Simulation summary

| crystal | space group | system | functional | remark | result |
|---|---|---|---|---|---|
| InGaZnO₄ (amorphous, low density, 5.24 g/cm³) | - | O atom (bonded to 2 In, 1 Ga and 1 Zn; 3.07 Å from the defect) at an O vacancy holding two H (charge +2; as one H on metal and a hydroxyl; the missing O was bonded to 2 In and 2 Zn; nearest metals In at 2.0 Å, In at 2.2 Å, Zn at 2.2 Å, Zn at 2.3 Å and Ga at 3.4 Å) | r2SCAN | such values missed their lab check; a learned potential made the glass; the sign means little, as η is near 1 | ¹⁷O QCC (C_Q) -2.34 MHz; electric-field-gradient (EFG) asymmetry η 0.98 |
| gaseous ethylmethylamine (HNEtMe) | - | C atom (bonded to 2 H, N and C), isolated molecule | HSE06 ΔSCF on r2SCAN+rVV10 geometries | - | C 1s BE (vs. E_vac, one-point calibration to experiment) 291.35 eV; ΔBE(C 1s) vs. gas-phase CH₄ (reference C bonded to 4 H) 0.51 eV |
| wurtzite Zn0.67Mg0.33O with Y on 4.17% of the cation sites and compensating vacancies on 2.08% of the cation sites | - | stress-free, one quasi-random Zn29Mg16Y2O48 cell, lowest unconstrained path found for polarization reversal in 48 formula units | HSE06 on r2SCAN+rVV10 geometries | - | calculated bandgap energy (at the transition state) 3.34 eV |
| amorphous TiO₂ network | - | one Ne atom, guest in the most stable position of one cell, its centre 2.43 Å from the nearest atom of the empty glass, nearest guest–host pair Ne–O at 2.56 Å | rev-vdW-DF2 on r2SCAN+rVV10 geometries | not checked against measurements; a learned potential made the glass | incorporation energy relative to the isolated gas species (negative if bound) 0.31 eV |
| one HF molecule on free-standing monolayer 1H-WSe2 with two Se vacancies, one in each face and as close as they can be | - | - | HSE06-D3(BJ) on r2SCAN+rVV10 geometries | r2SCAN+rVV10 missed its lab check on the few such cases measured; the molecule can also react with the sheet | E(physisorbed system) − E(clean surface) − E(free adsorbate) -0.310 eV |
| otherwise H-covered 4H-SiC(0001) with bilayer steps | - | reaction C2H2(g) → C2H2* (addition to dangling bonds; one C atom bonds to each site) at an atom of a step's edge and a top atom bonded to it (bare C and bare Si), 2.62 nm² cell | r2SCAN+rVV10 | not checked against measurements | E_ads before reaction (negative = bound) -0.64 eV; overall reaction energy, from the separated reactants to the product -3.00 eV |
| gas-phase dissociation SiHEt → SiEt + H | - | - | r2SCAN-D4//ωB97X-D3(BJ) | not checked against measurements | bond dissociation energy (BDE) at 0 K 3.12 eV |
| aqueous half-reaction [AsO(OH)3] + 2 H⁺ + 2 e⁻ ⇌ [As(OH)3] + H2O | - | - | LC-ωPBE-D3(BJ)/SMD//B3LYP-D4 with no outer waters | the same calculation in ωB97M-V/SMD missed its lab check; the method's mean absolute error on like measurements is 0.44 V | standard reduction potential E° versus the standard hydrogen electrode 0.57 V |
| GaP | - | H(P) | G0W0@r2SCAN + r2SCAN relaxation energies | a charge may not be stable; not converged with the cell's size; not checked against measurements | (0/-) charge transition level above the VBM 1.67 eV; (-/2-) charge transition level above the VBM 1.91 eV |
| GaAs | F4̄3m | PKA on the As sublattice, single 22.6 eV recoil along [-0.2 -1 -0.57] in a 144-atom cell at 0 K, 4-fold Ga coordination, launched 29° from the vector to a bonded neighbour, initial line of flight passing 1.2 Å from the Ga atom 2.1 Å ahead | RPBE on r2SCAN geometries | not checked against measurements | excess potential energy ΔE_pot over the pristine lattice at the trajectory's highest-energy snapshot 16.52 eV |
| Ca3Pb | Pm-3m | r2SCAN structure | LAK | its Fermi surface is small, so slight doping could change this greatly; it has a gap, or nearly one, in some functional, so may be no metal; the lattice has imaginary phonons at 295 K in one or more functionals | Fermi velocity averaged over the Fermi surface 2.77 ×10⁵ m/s |
| amorphous indium gallium zinc oxide with an atomic ratio of In:Ga:Zn = 4:2:3 | - | O atom (bonded to 1 In and 2 Ga at 1.96 to 2.22 Å), pristine structure from quench run 1 | r2SCAN | such values missed their lab check; a learned potential made the glass; the sign means little, as η is near 1 | ¹⁷O QCC (C_Q) 3.41 MHz; electric-field-gradient (EFG) asymmetry η 0.96 |
| O-site N in amorphous In-Ga mixed oxide ([In]:[Ga] = 1:1) | - | O site, first coordination shell in the undefected structure: 2 Ga (1.88, 1.90 Å) + 1 In (2.18 Å) | DD-PBE0 | a learned potential made the glass; not checked against measurements, and a related check on crystals missed; a single hole may be bound too weakly; one site in one model; may include the glass's own relaxation | effective two-electron correlation energy (U_eff) -0.88 eV |
| loss of one H atom from adsorbed CH₃CHCH₂ to the N/Ti-terminated TiN(100) surface, leaving CH₃CCH₂* and H* | - | - | harmonic transition-state theory on r2SCAN+rVV10//rev-vdW-DF2 | the same calculation in rev-vdW-DF2 missed its lab check on barriers | log10 of the forward rate constant in s⁻¹ at 200 °C -2.0; log10 of the forward rate constant in s⁻¹ at 300 °C 0.5; log10 of the forward rate constant in s⁻¹ at 400 °C 2.2; log10 of the reverse rate coefficient in s⁻¹ per surface site at 300 °C, for unit coverages of the reacting species 6.6; log10 of the probability of reaction per surface impingement from the gas at 300 °C -10.6 |
| aqueous cleavage of the Si-O bond of Si(OSi(OH)3)2(OH)-OSi(OH)3 (a cluster model of SiO2) by HF2⁻ | - | extra explicit waters: 3, etchant: 1 M, mechanism: associative | LC-ωPBE-D3(BJ)/SMD//B3LYP-D4 | this method missed its lab check; the change with temperature is unreliable | log10 of the pseudo-first-order Eyring rate constant per bond in s⁻¹ at 80 °C and 1 mol/L etchant 3.8 |
| bare monoclinic WO₃(001) substrate | - | ordered monolayer of the carboxylic acid C12H24O3 (R-COOH → RCOO* + H*, R = 11-hydroxyundecyl, H* on a surface anion), molecular coverage 1.84 nm⁻², 1 per periodic cell | r2SCAN+rVV10 on rev-vdW-DF2 geometries | not checked against measurements; protons moved, so the layer isn't quite the equation's product | reaction energy per molecule relative to the uncoated surface and gas-phase molecules (negative = favorable) -2.22 eV |
| an O vacancy in amorphous In-Ga-Zn oxide (In:Ga:Zn = 5:1:3) | - | Fermi level at the conduction band minimum, against ½O2 | r2SCAN | a learned potential made the glass; not checked against measurements | standard deviation over samples of the formation energy at the most stable site, charge +2 0.05 eV; standard deviation over samples of the formation energy at the most stable site, charge 0 0.17 eV |
| interstitial molecular N₂ in amorphous indium zinc oxide (In:Zn = 1:5) | - | avg. of sites next to voids, EC − EF = 0, ref. N₂(g) | DD-PBE0 | a learned potential made the glass; not checked against measurements; without dispersion | defect formation energy E^f[X^q] for q = 0 1.91 eV |
| LiGe | I4₁/amd | relaxed using the r2SCAN functional | PBEsol + Boltzmann transport with a constant mean free path | not checked against measurements | [ρ(B) − ρ(0)]/ρ(0) (orbital, B ⊥ J, mean of three axes, Bλ = 100 T nm) 3.4 %; [ρ(B) − ρ(0)]/ρ(0) (orbital, B ⊥ J, mean of three axes, Bλ = 1000 T nm) 79 %; relative resistivity change from orbital motion in a longitudinal magnetic field, averaged over three axes at Bℓ = 100 T nm 1.9 %; relative resistivity change from orbital motion in a longitudinal magnetic field, averaged over three axes at Bℓ = 1000 T nm 30 % |
| gaseous GeClI⁻ | - | doublet, anion of: chloroiodogermylene | ωB97X-D3(BJ) | - | distance between Ge and Cl 2.301 Å; distance between Ge and I 2.667 Å; bond angle ∠(Cl–Ge–I) 98 ° |
| InAs | - | P(In), charge state +2, free-carrier scattering neglected, defect concentration 1 × 10²⁰ cm⁻³ | r2SCAN + T-matrix and Boltzmann transport | this method missed its lab check on dopants that give free carriers; the host's gap nearly or wholly closes in this functional | average phonon-defect scattering rate at 0.5 THz due to the mass difference only 0.032 ns⁻¹; average phonon-defect scattering rate at 1 THz due to the mass difference only 0.69 ns⁻¹; average phonon-defect scattering rate at 1.5 THz due to the mass difference only 7.3 ns⁻¹; average phonon-defect scattering rate at 2 THz due to the mass difference only 36 ns⁻¹ |
| V_O at the 180° (100) domain wall in orthorhombic Pca2_1 ZrO₂ | - | with the tetragonal pattern reversed and the polar layers in register, charge +2, defect at (0.25, 0.25, 0.25) of the non-polar parent's cell, 4-fold O site, one defect per 51 Å² of wall, wall moving with oxygen crossing the cation plane | r2SCAN+rVV10 | not checked against measurements | clean-wall barrier for an equal wall area 0.077 eV |
| single N-for-S substitution in a freestanding 2H-MoS₂ monolayer strained in plane to εxx = εyy = −2% | - | - | dielectric-dependent range-separated hybrid r2SCAN | - | equilibrium charge state at midgap -1 e; most positive stable charge state 1 e; lowest stable charge state -1 e |
| amorphous indium gallium zinc oxide with an atomic ratio of In:Ga:Zn = 10:1:1 | - | O atom (bonded to 4 In; 3.03 Å from the defect) at an O vacancy holding one H (charge -1; as H on metal; the missing O was bonded to 3 In; nearest metals Ga at 1.6 Å, In at 2.1 Å, In at 2.1 Å, In at 2.2 Å and In at 3.9 Å) | LAK on r2SCAN geometries | such values missed their lab check; a learned potential made the glass; it may ionize in a larger cell; metals trap two of the electrons, and in HSE06 such forms are almost never as stable as charge +1 | ¹⁷O QCC (C_Q) 2.65 MHz |